With HSE06 ΔSCF on r2SCAN+rVV10 geometries, we obtain for a surface Hf atom (bonded to 6 O, and to O of the adsorbate; 2.0 Å below the adsorbate-free surface's top heavy atom) beside reacted COS (turned into CHO2S (with OH from the slab, on Hf)) on hydroxylated monoclinic HfO2(-111), with 2.3 terminal OH and 2.3 bridging OH per nm² (coverage 0.76 per nm²) (remark: its lab check passed, but had no case like this; its calibration, in a metal, may not carry over; other products may be lower; less sure for a transition metal in a compound) a binding energy E_b of the hafnium 4f7/2 level with respect to the vacuum level of the surface without adsorbates (calibrated to one measured line) of 21.51 eV.

With PW6B95-D3(BJ)//ωB97X-D3(BJ), we obtain for the ligand redistribution Ti(CH₃)₂Cl₂(g) + Al(CH₃)₃(g) → Ti(CH₃)₃Cl(g) + Al(CH₃)₂Cl(g) (remark: not checked against measurements; a lower saddle may exist) a relative enthalpy ΔH of the singlet TS in step 1 of 2 at 298 K (separated reactants as zero) of -31.8 kJ mol⁻¹.

With DFT-HSE06, we obtain for silver incorporated on the silicon sublattice (Ag_Si) in α-quartz SiO₂ (spin magnetic moments of 0 and 1 μB in charge states -1 and -2, respectively) (remark: a lower electronic state was found; one vibration describes it poorly; such values missed their lab check) a S_HR in charge state -1, from the geometry of charge state -2 of 61, an effective phonon energy ħΩ in charge state -1, along the -1/-2 configuration coordinate of 15 meV, a S_HR in charge state -2, from the geometry of charge state -1 of 80, an effective phonon energy ħΩ in charge state -2, along the -1/-2 configuration coordinate of 16 meV, a PL FWHM (0 K, electron capture, initial charge -1) of 0.50 eV and a 0 K emission peak width (FWHM) for capture of a VBM hole by the -2 charge state of 0.51 eV.

With RPBE//rev-vdW-DF2, we obtain for Al(CH₃)₃I* → Al(CH₃)₃* + I* on C-precovered, Al-terminated Al₃Ta(110) (8.6 C/nm²) (slab cell with a surface area of 1.4 nm²) (remark: the surface itself rearranges; the layer rearranges into a lower form than its reference; an adsorbate has partly split; the layer has a lower arrangement that the search missed; counts from the reactant's rearranged layer; may include a further rebuilding of the surface; the saddle is mainly another motion than the bond's breaking) an energy barrier for the surface reaction from the adsorbed initial state of 0.14 eV.

With r2SCAN+rVV10, we obtain for germanium incorporated on the selenium sublattice (Ge_Se) in paraguanajuatite (Bi₂Se₃) (6c Wyckoff site, 3 Bi neighbors, mean distance 2.85 Å) (remark: this charge state isn't settled) a Q_Bader(Ge), q = +4 of 0.65 e, a Q_Bader(Ge), q = +3 of 0.61 e, a Q_Bader(Ge), q = 0 of 0.03 e, a Q_Bader(Ge), q = -1 of -0.11 e and a Q_Bader(Ge), q = -2 of -0.15 e.

Calculations on lanthanum incorporated on the magnesium sublattice (La_Mg) in ordered Mg₀.₂₅Zn₀.₇₅Se (P4̄3m) (chemically ordered alloy) with DD-RSH-CAM + a hydrogenic model with r2SCAN's band mass (remark: less sure for a partly filled d or f shell; this method missed its lab check) yield a charge-state transition level (0/1+) referenced to the VBM of 3.34 eV and a charge-state transition level (0/1+) under the CBM of 0.03 eV.

With DFT-r2SCAN, we obtain for an O atom (bonded to 2 Ga and 1 Zn; 3.69 Å from the defect) at interstitial H (charge +1; as a hydroxyl; nearest metals Ga at 2.3 Å, Ga at 2.4 Å, Ga at 2.6 Å, Zn at 2.6 Å and Ga at 3.1 Å) in amorphous Ga-Zn oxide (Ga:Zn = 5:1) (remark: such values missed their lab check; a learned potential made the glass) a C_Q(¹⁷O) of 5.20 MHz and an EFG asymmetry parameter η of 0.13.

With r2SCAN on HSE06 geometries, we obtain for arsenic incorporated on the silicon sublattice complexed with vanadium incorporated on the silicon sublattice in 4H-SiC (4H polytype, charge +1, spin 1/2, on the hexagonal site of Si and the quasi-cubic site of Si, about Cs symmetry, nucleus: C with 3 Si at 1.87 Å and 1 V at 1.97 Å, 1.97 Å from the atom with the most spin) a spin density integrated over the atom's Voronoi cell of -0.001 electrons.

Calculations on He trapped at a vacancy of N in Ta2N (P-31m) (the lowest of the inequivalent N sites, He next to 3 Ta) with RPBE on rescaled r2SCAN geometries (remark: not checked against measurements) yield a binding energy E_b between the vacancy and the He interstitial (zero-point vibrations omitted, positive if binding is favourable) of 1.10 eV and a trapping energy of interstitial helium at the vacancy (positive if trapping is favourable, including r2SCAN zero-point energy) of 1.09 eV.

With optB88-vdW//rev-vdW-DF2, we obtain for the reaction Ni(acac)2(g) + SiH3CH3(g) → NiSi(s) + 2 Hacac(g) + 1/5 CH2CCHCCH(g) + 8/5 H2(g) (Hacac: acetylacetone (enol), acac: acetylacetonate) (remark: this method missed its lab check, putting depositions too far uphill) a ΔE_el for the reaction of 0.24 eV, a ΔG_rxn (200 °C, each gas at 1 bar) of -1.10 eV, a ΔG_rxn (300 °C, each gas at 1 bar) of -1.35 eV and a ΔG_rxn (400 °C, each gas at 1 bar) of -1.59 eV.

With LC-ωPBE-D3(BJ)/SMD//B3LYP-D4, we obtain for Si-O bond breaking by H2O in the water-solvated SiF₃-OSi(OH)₃ cluster model of SiO₂ (cluster-continuum, 1 added explicit waters, pure H2O, addition–elimination via an adduct) (remark: this method missed its lab check) a relative Gibbs energy of TS4 (Si-O bond breaking, 25 °C, separated reactants set to zero) of 39.2 kJ mol⁻¹ and a relative Gibbs energy of the post-reaction complex (25 °C, separated reactants as zero) of 29.3 kJ mol⁻¹.

With r2SCAN+rVV10 + harmonic transition-state theory on rescaled r2SCAN geometries and vibrations, we obtain for interstitial boron (Bᵢ) diffusion in Mo₂C (Pbcn) (along the [001] axis of most rapid transport, exposed to B₂H₆ and H₂ at 1 bar each, treated as a dilute solid solution with no compound precipitation) (remark: not checked against measurements; one saddle of the network is mostly a move of host atoms, with an assumed prefactor) a log₁₀ of the permeability Φ (atoms m⁻¹ s⁻¹) at 100 °C of -9.6.

With optB86b-vdW on r2SCAN geometries, we obtain for Sn on Ru's site in RuSi (Pm-3m) (rich limits set by the pure elements or spontaneous vacancies, ignoring other compounds) (remark: not checked against measurements; may not be converged with the cell's size) a solution energy of Sn under Ru-rich conditions, relative to bulk Sn of 5.20 eV and a solution energy of Sn under Si-rich conditions, relative to bulk Sn of 4.60 eV.

With HSE06-D3//r2SCAN+rVV10, we obtain for MeOH adsorbed on hydroxylated monoclinic ZrO2(-111), with 2.3 terminal OH, 2.3 bridging OH and 2.3 H2O per nm² (molecular adsorption, coverage 0.75 nm⁻²) (remark: not checked against measurements) an adsorption energy, defined as E(adsorbate/surface) − E(surface) − E(free adsorbate) of -1.11 eV.

With PBEsol ΔSCF on r2SCAN+rVV10 geometries, we obtain for a surface O atom (bonded to H and Zn, and to In of the adsorbate; donating an H bond to O; 0.6 Å above the adsorbate-free surface's top heavy atom) beside the adsorbed product of the step O-H* + In(NMe2)3 → O-In(NMe2)2* + HNMe2 on hydroxylated wurtzite ZnO(0001), with 5.6 bridging OH per nm² (coverage 0.92 per nm²) (remark: its lab check passed, but had no case like this; the slab has an unscreened polarization field; the slab's own field lowers the top's lines by roughly 0.2 eV against the substrate's; the product may have lower forms) a binding energy E_b of the oxygen 1s level with respect to the vacuum level of the surface without adsorbates (calibrated to one measured line) of 534.25 eV and an O 1s BE shift from the substrate signal of 0.72 eV.

With BEEF-vdW on rev-vdW-DF2 geometries, we obtain for an ordered monolayer of the phosphonic acid C8H19O3P (R-PO(OH)2 → RPO3* + H2, R = octyl) on bare RuAl(110) surface (3.19 × 10¹⁴ molecules/cm², 2 per cell) (remark: not checked against measurements; r2SCAN+rVV10's magnetism here may be an artefact; the molecules pull a cation off the surface, and may etch it) a ΔE_rxn per molecule (vs uncoated surface + gas, negative if favourable) of -2.68 eV.